Calculated properties

Within DFT (PBEsol), diffusion of interstitial chromium in sphalerite (SZn) (path: the lowest for long-range travel, charge +1) (remark: not checked against measurements) is found to have a lowest principal value of the migration dipole tensor, P_saddle − ⟨P_ground⟩ with the ground state averaged over its orientations (positive when it dilates the lattice) of 0.1 eV, a middle principal value of the elastic dipole difference between the transition state and the orientational average of the ground state, positive for expansion of 3.4 eV and a largest principal value of the saddle-point elastic dipole tensor relative to the orientationally averaged ground-state dipole tensor (positive for lattice expansion) of 3.4 eV. antipolar orthorhombic (Pbca) Hf0.5Zr0.5O2 with Sr on 3.12% of the cation sites and compensating vacancies on 1.56% of the O sites (clamped to the polar phase's (001) plane at 0% biaxial strain, in its own lowest orientation, one quasi-random Zr16Hf15SrO63 cell) was studied in r²SCAN+rVV10, where its effective coordination number of Sr equals 6.4, its mean bond distance of Sr to its bonded neighbours equals 2.464 Å, its effective coordination number of Hf equals 6.7, its mean bond distance of Hf to its bonded neighbours equals 2.130 Å, its effective coordination number of Zr equals 6.7 and its mean bond distance of Zr to its bonded neighbours equals 2.148 Å. Interstitial Na in β-Si3N4 (space group P63/m) (charge +1, no free-carrier scattering, 1e20 defects/cm³, 300 K, relaxation-time approximation) was studied in HSE06 (partly with r²SCAN force constants) + T-matrix and Boltzmann transport (remark: the same calculation in r2SCAN missed its lab check on dopants that give free carriers; the defect's scattering is probably a little low; this method makes the pure crystal's conductivity far too high; rough, as an atom is too loosely held to be harmonic), where its upper cutoff frequency for 50% of the cumulative phonon thermal conductivity equals 4.5 THz and its MFP below which phonons contribute 50% of the lattice thermal conductivity equals 240 nm. Within RPBE at r²SCAN's lattice, a complex of fluorine substituting for oxygen and aluminum substituting for lanthanum in hexagonal La2O3 (charge +1, at a 6-fold site of O, Cs symmetry, local vibrational mode: the 3rd highest of 4, mostly of atoms other than the defect's Al and F) (remark: its lab check passed, but had no case like this) is found to have an ω_harm (70-site cell, 1 k-point) of 641 cm-1. Within RPBE on rescaled r²SCAN geometries, an unsupported 1.24-nm-thick nanosheet with (111) faces, made of TiSi2 (titanium silicide) (space group Fddd, orthorhombic) (shortest axis a, longest axis c, slab of 20 atomic planes terminated by Si on both sides, cut 0.28 Å above the next Si plane, top face carrying an ordered O layer at 4.4 atoms nm⁻², at 300 K with current in the [10-1] direction) (remark: not checked against measurements; partly reconstructed from the ideal cut) is found to have a ballistic conductance per unit width of 5.74 G₀/nm, a ballistic conductance per unit area of 0.355 ×10¹⁵ S/m², a Sharvin conductance per unit area relative to the bulk value of 0.617 and a conductivity relative to bulk at the same constant relaxation time of 0.317. Within DFT (r2SCAN), an unsupported 0.36-nm-thick nanosheet with (110) faces, made of Al-Sc compound Al2Sc (space group Fd-3m, cubic) (3 atomic planes thick, aluminum outermost on each side) (remark: not checked against measurements; magnetic here, unlike the bulk, perhaps spuriously) is found to have an energy per atom relative to the bulk crystal at 0 K (excess atoms referenced to Al metal) of 0.937 eV atom⁻¹ and a surface energy per nominal area at 0 K (excess atoms referenced to Al metal) of 1.49 J/m². A C atom (in C6H14N; bonded to H, N and 2 C; one of 2 alike) of the adsorbed product of the step SiH3* → SiH2* + H* (earlier: SiH3(NiPr2) dissociates at its bond to NiPr2) on bare wurtzite ZnO(10-10) surface (θ = 0.75 nm⁻²) was studied in HSE06 ΔSCF on r²SCAN+rVV10 geometries (remark: not checked against measurements; the product may have lower forms), where its core-level C 1s binding-energy shift (relative to C bonded to H, N and 2 C in gaseous SiH3(NiPr2)) equals -1.34 eV. Within r²SCAN+rVV10, manganese substituting for aluminum in ordered Ga0.5Al0.5Sb (space group P-4m2, tetragonal) (chemically ordered alloy) is found to have a Bader charge on Mn for defect charge state q = 0 of 0.74 e and a Bader charge on Mn for defect charge state q = -1 of 0.75 e. Within DFT (r2SCAN), a complex of a hydrogen interstitial defect and lithium substituting for beryllium in wurtzite BeO (space group P6_3mc, hexagonal) (in the q = 0 charge state) (remark: such values missed their lab check) is found to have an initial-state shift in O 1s core-electron binding energy (ΔCEBE) from its perfect-crystal value, for a single atom 1.7 Å from the defect center of -0.57 eV, an initial-state shift in O 1s core-electron binding energy (ΔCEBE) from its perfect-crystal value, for a single atom 1.8 Å from the defect center of 1.72 eV, an O 1s binding-energy shift from the defect-free crystal in the initial-state approximation (average of 2 atoms 1.9 Å from the defect center) of -0.81 eV, an initial-state shift in O 1s core-electron binding energy (ΔCEBE) from its perfect-crystal value, for a single atom 2.7 Å from the defect center of 0.23 eV and an O 1s binding-energy shift from the defect-free crystal in the initial-state approximation (average of 2 atoms 3.1 Å from the defect center) of 0.10 eV. SiH2I2 adsorbed on a silicon-terminated Mo3Si(110) slab precovered with 14.8 fluorine atoms per nm² (1.35 nm² surface supercell) was studied in RPBE//rev-vdW-DF2 (remark: the same calculation in rev-vdW-DF2 missed its lab check on clean surfaces; the surface itself rearranges; the layer rearranges into a lower form than its reference; an adsorbed state may be short-lived; it may split as it lands; may include a further rebuilding of the surface), where its surface binding energy of the adsorbate, Eb (negative if bound) equals 0.25 eV. Hafnium substituting for germanium in ordered GeSe0.25S0.75 (space group P-1, triclinic) (ordered-alloy cell, site 2i, S coordination number 3, mean interatomic distance to these S atoms 2.44 Å) was studied in hybrid DFT (HSE06) (remark: a further charge may be stable), where its highest thermodynamically stable charge state equals 2 e and its lowest stable charge state equals 0.00 e. A complex of the oxygen self-interstitial and tungsten substituting for hafnium in monoclinic HfO2 (space group P2_1/c, monoclinic) (q = +1, S = 1/2, approximately C1 symmetry) was studied in PBEsol on HSE06 geometries (remark: this charge is never the stable one), where its sum of Hf atomic spin populations equals -0.02 electrons, its sum of O atomic spin populations equals 1.02 electrons and its sum of W atomic spin populations equals 0.00 electrons. Within rev-vdW-DF2, the reaction AlH* → Al* + H* on Al/Cu-terminated η2-CuAl(001) (axes b < c < a) (remark: this method puts whole depositions too far uphill) is found to have a ΔE of reaction with adsorbates at infinite separation of 0.19 eV. Within r²SCAN+rVV10, a surface O atom (bonded to H and In, and to Zn of the adsorbate; donating an H bond to O; 2.1 Å below the adsorbate-free surface's top heavy atom) beside the adsorbed product of the step O-H* + O-ZnEt* → (O)2Zn* + C2H6 (earlier: ZnEt2 binds at O-H and loses Et as C2H6) on amorphous InGaZnO4 with 6.9 OH per nm² (coverage 0.86 per nm²) (remark: one small patch, and a learned potential made the glass; the surface is metastable, as it has a lower form; the product may have lower forms) is found to have a bond distance R(O–H) of 0.99 Å, a bond distance R(O–In) of 2.30 Å, an O–Zn bond length to the adsorbate of 1.86 Å and a H-bond distance between its own H and the accepting O atom of 1.65 Å. An In atom (bonded to 5 O and 1 H; to 6 O without the defect; 2.13 Å from the defect) at an O vacancy holding one H (charge +1; as H on metal; the missing O was bonded to 3 In and 1 Zn; nearest metals In at 1.9 Å, In at 2.3 Å, In at 2.3 Å, Zn at 2.7 Å and In at 3.3 Å) in a-InZnO (In:Zn = 2:1) was studied in DFT (r2SCAN) (remark: such values missed their lab check, which had only other elements; a learned potential made the glass), where its ¹¹⁵In quadrupolar coupling constant C_Q equals -238 MHz and its ηQ equals 0.71. Within DFT (r2SCAN), an O atom (bonded to 3 In; 2.36 Å from the defect) at interstitial H (charge -1; as a hydroxyl; nearest metals Ga at 2.4 Å, In at 2.5 Å, In at 2.8 Å, In at 3.0 Å and In at 3.6 Å) in amorphous In-Ga-Zn-O (In:Ga:Zn = 3:2:1) (remark: such values missed their lab check; a learned potential made the glass; it may ionize in a larger cell; metals trap two of the electrons, and in HSE06 such forms are almost never as stable as charge +1) is found to have a NQCC C_Q for ¹⁷O of 4.98 MHz and a ηQ of 0.31. Within binary-encounter-Bethe (BEB) theory on G0W0 levels//ωB97X-D3(BJ), gaseous AsMe2(SiMe3) (name: dimethyl(trimethylsilyl)arsine) (remark: this method missed its lab check) is found to have a maximum total EI cross section of 24.6 Å². the I-transfer step from adsorbed CH3CH2I to the Cu(111) surface, CH3CH2I* → C2H5* + I* was studied in optB88-vdW//rev-vdW-DF2 (remark: the same calculation in rev-vdW-DF2 missed its lab check; a structure isn't fully relaxed), where its barrier height from the adsorbed reactant to the transition state equals 0.43 eV and its saddle-point energy with respect to the gaseous reactant equals -0.29 eV. The etch step (*NH)2(*O)Si(OH) + HF(g) → (*NH)2SiF(OH) + *OH (HF breaking the Si-O back bond) on non-crystalline Si2N2O with functional groups at areal densities of 1.7 nm⁻² (NH2), 3.4 nm⁻² (OH) and 3.4 nm⁻² (NH) (at the Si atom initially bonded to two O (1.62, 1.66 Å) and two N (1.70, 1.73 Å), 1.66 Å bond cleaved, 1.18 nm² surface cell) was studied in transition-state theory on HSE06-D3(BJ)//r²SCAN+rVV10 (remark: r2SCAN+rVV10 missed its lab check on barriers; a higher saddle may lie on the way; its edge-sharing tetrahedra may be unusually reactive; one patch of a glass that a learned potential made; one site of one small amorphous model; the surface is metastable, as it has a lower form), where its log10 reaction rate (s⁻¹ per free site, from gas, 1 Torr, 250 °C) equals -8.0, its log10 reaction rate (s⁻¹ per free site, from gas, 1 Torr, 600 °C) equals -3.7, its log10 of the rate constant in s⁻¹ for reaction from the adsorbed state at 25 °C equals -19.9, its log10 of the rate constant in s⁻¹ for reaction from the adsorbed state at 250 °C equals -5.8 and its log10 of the rate constant in s⁻¹ for reaction from the adsorbed state at 600 °C equals 1.7. Within HSE06-D3(BJ)//r²SCAN+rVV10, the reaction Sn(dmae)* + 3 F* → Sn vacancy + SnF3(dmae)(g) (dmae = 2-dimethylaminoethoxide) at a top Sn atom (originally bonded to 5 O and 1 F) on fluorinated rutile SnO2(110), with 9.3 F per nm² (1.29 nm² cell) (remark: not checked against measurements; a ligand is more a radical than an anion; a state may be metastable; its electronic state is in doubt; sensitive to the slab's thickness) is found to have an etch product desorption energy of 5.45 eV. Within hybrid DFT (HSE06), diffusion of interstitial zinc in C-type O3Y2 (path: the lowest for long-range travel, charge +2) (remark: not checked against measurements) is found to have a lowest principal value of the migration dipole tensor, P_saddle − ⟨P_ground⟩ with the ground state averaged over its orientations (positive when it dilates the lattice) of -10.0 eV, a middle principal value of the elastic dipole difference between the transition state and the orientational average of the ground state, positive for expansion of -0.2 eV and a largest principal value of the saddle-point elastic dipole tensor relative to the orientationally averaged ground-state dipole tensor (positive for lattice expansion) of 1.4 eV. Fe on Ga's site next to interstitial Be in wurtzite GaN (space group P63mc) (charge +2, spin 5/2, about Cs symmetry, nucleus: Ga with 4 N at 1.93 to 1.95 Å, 3.21 Å from the atom with the most spin, mean of 2 alike) was studied in hybrid DFT (HSE06) (remark: the isotropic part lacks core polarization), where its smallest-magnitude principal value of the ⁶⁹Ga hyperfine tensor equals 5.18 MHz, its ⁶⁹Ga principal hyperfine coupling constant (second largest in magnitude) equals 5.98 MHz and its largest-magnitude principal value of the ⁶⁹Ga hyperfine tensor equals 8.94 MHz. Within r²SCAN on HSE06 geometries, F on O's site next to Ga on Al's site in alpha-Al2O3 (space group R-3c) (charge 0, spin 1/2, about C1 symmetry, nucleus: O with 3 Al at 1.85 to 1.98 Å and 1 Ga at 2.02 Å, 2.02 Å from the atom with the most spin) (remark: this charge is never the stable one) is found to have a ¹⁷O CQ of 2.17 MHz and a ∫(ρ↑ − ρ↓) dV over the atom's Voronoi cell of 0.012 electrons. A loss peak (mostly the Ge-H stretch of GeH bonded to Ge and two Si) in the infrared difference spectrum (after less before, reacting groups only, field normal to the surface, 20 cm-1 line width) of the step Br* + H* → HBr(g) (at two bonded surface atoms (Ge-Br and Ge-H)) on Si(110) surface with all other sites capped by H (1.3 nm² supercell) was studied in r²SCAN+rVV10 (remark: not checked against measurements; the product may have lower forms), where its IR intensity loss per cell (equivalent single line of the same peak height) equals 11 km/mol. Within DFT (r2SCAN), monoclinic (P21/c) Hf0.5Zr0.5O2 with Al on 3.12% of the cation sites, Gd on 3.12% of the cation sites and compensating vacancies on 1.56% of the O sites (stress-free, one quasi-random Hf15Zr15AlGdO63 cell) (remark: not checked against measurements) is found to have a shortest edge length of the pseudo-cubic unit cell of 5.146 Å, a median of the three pseudocubic lattice parameters of 5.201 Å and a long-axis lattice parameter of the pseudocubic cell of 5.299 Å. Within ωB97M-V//ωB97X-D3(BJ), the gas-phase dissociative ionization e⁻ + ScH(tBu)2 → ScH(tBu) + tBu⁺ + 2 e⁻ (remark: not checked against measurements) is found to have a 0 K thermochemical threshold energy of 9.21 eV. Within ωB97M-V//ωB97X-D3(BJ), the gas-phase oxidative addition CoCp(CO) + HBr → CoHCpBr(CO) (remark: this method missed its lab check on activation energies) is found to have a Δ‡H at 298 K (triplet PES, referenced to separated reactants) of 13.3 kJ mol⁻¹. Interstitial B in BiSbTe3 (space group P2/m) (an ordered alloy) was studied in DD-RSH-CAM (remark: an unsure finite-size correction; a charge may not be stable; a lower state may be missing; spin-orbit coupling matters here, and is left out; this method missed its lab check), where its (+3/+1) level relative to the valence band maximum equals 0.16 eV and its (+3/+1) level's depth below the conduction band minimum equals 0.31 eV. the reaction cyclo[C(CH3)N(CH3)SiN(CH3)]* → SiN(C(CH3)(NCH3))(CH3)* on Co(0001) was studied in rev-vdW-DF2 (remark: this method missed its lab check), where its barrier height from the adsorbed reactant to the transition state equals 0.33 eV. Within DFT (r2SCAN), a free-standing 1.19 nm thick (111) film of Ag (space group Fm-3m) (5 atomic layers, with 6.9 N atoms/nm² adsorbed in an ordered layer on the top face) (remark: magnetic here, unlike the bulk, perhaps spuriously; the adsorbed layer is unstable against desorbing as molecules) is found to have a relaxed interlayer spacing d_1,2 (layers numbered from the top) of 2.384 Å, a relaxed interlayer spacing d_2,3 (layers numbered from the top) of 2.362 Å and a relaxed interlayer spacing d_3,4 (layers numbered from the top) of 2.370 Å. A C atom (in a molecule with no bond to the surface; bonded to H, 2 C and Ir; one of 8 alike) of intact adsorbed (1,3-cyclohexadiene)(methylcyclopentadienyl)iridium on OH-terminated α-cristobalite SiO2(101) bearing 4.9 single Si–OH groups per square nanometer (θ = 0.61 nm⁻²) was studied in r²SCAN on r²SCAN+rVV10 geometries, where its C Bader charge (ground state) equals -0.11 e, its Bader charge on core-ionised C, counting the hole's positive charge equals -1.23 e, its gain in QTAIM electron population of the adsorbate due to the core hole (exaggerates the charge transfer) equals 0.06 and its peak-to-peak variation of the initial-state carbon 1s shift among like atoms equals 0.56 eV. Within RPA@PBEsol//r²SCAN+rVV10, the reaction H(surface) + HI(g) → I(surface) + H2(g) on 4H-SiC(0001), with one H on each top Si atom, after replacing 12.2 H per nm² by I (0.98 nm² cell) (remark: r2SCAN+rVV10 missed its lab check on metals; a rebuilt layer, which a real surface needn't reach; on the hexagonally stacked one of this polytype's two terraces) is found to have an average reaction energy from zero to this coverage of 0.77 eV.